According to r²SCAN, cubic MgZrPdZn [F-43m, no. 216] has a formation energy of -0.52 eV/atom. At the DFT-LDA level, trigonal RbK5As2 [P3m1, no. 156] shows a volume of 34.5 Å³/atom. At the HSE06+BSE level, Xe [Fm-3m] (remark: doubtful: the result may owe much to the strain of another method's geometry) shows a binding energy of the lowest direct exciton of 1.572 eV. Experiment gives Xe (fcc, Fm-3m) an exciton binding energy of 1.02 eV (Wannier series Rydberg from n>1 states; n=1 exciton deviates, exciton series spectra). At the GGA-PBEsol level, orthorhombic TaCoNiAl5 [Pmm2, no. 25] shows a formation energy of -0.34 eV/atom. At the GLLB-SC level, cubic Cu4I3Cl [P-43m, no. 215] (-1% (001) biaxial strain) shows a mean electron effective mass of 0.21 m_e. At the PET-OMat-S (machine-learned potential) level, rhombohedral Hg4CdSe2Te3 [R3m, no. 160] shows a formation energy of -0.24 eV/atom. According to PET-MAD-S 1.6 (machine-learned potential), tetragonal Li2MgTiS4 [I-4, no. 82] has an elastic constant C44 of 18.76 GPa, a Poisson's ratio (Hill average) of 0.352, a longitudinal speed of sound in a polycrystal of 5.249 km/s, a transverse speed of sound in a polycrystal of 2.511 km/s and an elastic Debye temperature of 302.5 K. At the r²SCAN level, Ta2TiMoSi4 [Pmm2] shows a density of states within about 0.2 eV of the Fermi level of 0.394 states/eV per atom. At the N12 level, orthorhombic CaLaPd2Si4 [Amm2, no. 38] shows a formation energy of -0.79 eV/atom. According to GGA-PBEsol, Cu2Ni3Sn2 [Cm] (+4.5% shear strain between [100] and [010]) has a density of states within about 0.2 eV of the Fermi level of 0.632 states/eV per atom, an energy relative to the unstrained cell of 2.307 meV/atom and a shear stress of 1.129 GPa. According to HSE06+D3(BJ), orthorhombic C4H12CdI2N4O4 [Fdd2, no. 43] has a calculated smallest direct gap of 4.817 eV. According to r2SCAN+D3(BJ), monoclinic C2N4O4S3 [C2/c, no. 15] (under an applied pressure of 4.5 GPa) has a lowest optical phonon at the zone centre (negative if imaginary) of 67.24 cm⁻¹. At the revTPSS level, K2NiF4-type Ca2GeO4 [I4/mmm, no. 139] (-1.5% (001) biaxial strain) shows a mean electron effective mass of 0.41 m_e. According to GGA-PBEsol, Cr4Al23 [P63/mmc] has an elastic constant C33 of 214.3 GPa, an elastic constant C44 of 50.60 GPa, a Poisson's ratio (Hill average) of 0.265, a longitudinal speed of sound in a polycrystal of 7.467 km/s, a transverse speed of sound in a polycrystal of 4.223 km/s and an elastic Debye temperature of 563.9 K. According to TASK, CrIBr2 [C2] (spins alternating (001) planes) has a largest spin moment on one atom of 3.430 μB. According to GGA-PBEsol, tetragonal Nb5MnAu4 [P4/mmm, no. 123] has a volume of 16.4 Å³/atom. At the HSE level, tetragonal KLiCrO4 [I-4, no. 82] shows a calculated smallest direct gap of 4.675 eV. At the DFT-LDA level, Cs2Au2HfSe4 [C222] (remark: doubtful: it includes the strain energy of another functional's geometry) shows a formation energy of -0.93 eV/atom. According to GGA-PBEsol, orthorhombic ZnH2 [Pbcn, no. 60] has a volume of 8.3 Å³/atom. According to r²SCAN, Ruddlesden-Popper Sr2SnO4 [I4/mmm, no. 139] (under an applied pressure of 1.5 GPa) has a hole mass (harmonic mean over directions) of 1.375 m_e. At the GGA-PBEsol level, Hf6RhPb2 [P-62m] (-1% uniaxial strain along [0001]) shows a volume of 21.0 Å³/atom. According to SOGGA, tetragonal Au4Ag [I4/m, no. 87] has a density of states within about 0.2 eV of the Fermi level of 0.273 states/eV per atom. At the r2SCAN+D3(BJ) level, Cu4HfZrSe6 [Pm] (+0.8% uniaxial strain along [010]) shows a volume of 21.4 Å³/atom. At the r²SCAN level, orthorhombic Be2Ag4SiGeS8 [Amm2, no. 38] shows a density of 4.315 g/cm³, a mean distance to the nearest neighbour of 2.246 Å, a lattice constant a of 7.113 Å, a lattice constant b of 7.110 Å, a lattice constant c of 12.28 Å and a mean distance from the S site to its 4 nearest neighbours of 2.360 Å. At the HSE level, YAg2Ga2 [I4/mmm] shows a calculated band gap of 0.00 eV. According to PBEsol+SOC, Li4CoSn2S7 [C2] has a net magnetic moment of 0.21 μB/atom. At the HSE level, rhombohedral In13C2 [R-3m, no. 166] shows a density of states within about 0.4 eV of the Fermi level of 0.291 states/eV per atom. According to r²SCAN, fluorite-type LaH2 [Fm-3m] has a density of states within about 0.2 eV of the Fermi level of 0.305 states/eV per atom, a mean Fermi velocity of 5.327 10⁵ m/s, a shear modulus (Hill average) of 36.85 GPa, a Young's modulus (Hill average) of 92.78 GPa, an elastic constant C11 of 93.94 GPa and an elastic constant C12 of 49.17 GPa. According to HSE, rhombohedral Si5GeSn4 [R3m, no. 160] (+1% (10-10) biaxial strain) (remark: doubtful) has a calculated smallest direct gap of 0.217 eV. At the vdW-DF3-opt2 level, Rb2PbBr2I2 [I4/mmm] shows an elastic Debye temperature of 106.7 K. At the HSE06+D3 level, monoclinic C6H10F6N2Si [P2/c, no. 13] (under an applied pressure of 4 GPa) shows a lattice constant a of 5.275 Å, a lattice constant b of 10.70 Å, a lattice constant c of 8.905 Å, a density of 2.053 g/cm³, a mean distance to the nearest neighbour of 1.257 Å and a shortest distance from C to its first shell of neighbours of 1.078 Å. At the GGA-PBEsol level, rhombohedral Pb4SrTe5 [R-3m, no. 166] (+1.6% (0001) biaxial strain) shows a volume of 34.6 Å³/atom.